DFT results

At the GGA-PBEsol level, Zn3InAlSe6 [No. 146] shows an elastic constant C44 of 20.14 GPa, a Hill-averaged Poisson ratio of 0.276, an aggregate compressional wave velocity V_P of 3.804 km s⁻¹, a polycrystalline transverse sound velocity of 2.115 km s⁻¹, an elastic Debye temperature θ_D of 242.8 K and a hole eff. mass (directional harmonic avg.) of 0.499 m0.
According to PBEsol+U, FeTaO4 [I-4m2] has a net magnetization of 0.0 μB/atom.
According to BEEF-vdW, W5Mo4 [No. 12] has a DOS near E_F (about ±0.2 eV) of 0.510 states/eV per atom.
At the BLYP level, Ni2GeSb [P-6m2] shows an E_form of -0.1 eV/atom.
At the SevenNet-0 (machine-learned potential) level, In2Te3 [P21/m] (on the lattice of Sc2Te3) (remark: without LO-TO splitting) shows a highest Γ-point phonon frequency of 131 cm⁻¹.
According to GGA-PBEsol, PbSi2Ge3 [No. 156] (keeping the SnSi2Ge3 lattice) has a DOS near E_F (about ±0.4 eV) of 0.210 states/eV per atom.
According to PBEsol+SOC, Mn2Fe2PdNi [No. 10] has a net magnetization of 2.2 μB/atom.
At the mBEEF level, Al2LaPtGa [No. 107] (remark: doubtful: it includes the strain energy of another functional's geometry) shows an E_form of -1.0 eV/atom.